Calculated properties

crystal; space group; system; theory; remark; result
wurtzite aluminium nitride; P63mc, #186; C_N–Mg_Al center, charge +1, spin 1/2, about C1 symmetry; r²SCAN on HSE06 geometries; this charge is never the stable one; "net spin on all the Al atoms 0.08 electrons; net spin on all the C atoms 0.66 electrons; net spin on all the Mg atoms 0.04 electrons; net spin on all the N atoms 0.22 electrons"
alpha-aluminum(III) oxide; -; Mg_Al–N_O center, charge -1, spin 1/2, about C1 symmetry; DD-PBE0 on HSE06 geometries; -; "net spin on all the Al atoms 0.01 electrons; net spin on all the Mg atoms 0.02 electrons; net spin on all the N atoms 0.85 electrons; net spin on all the O atoms 0.12 electrons"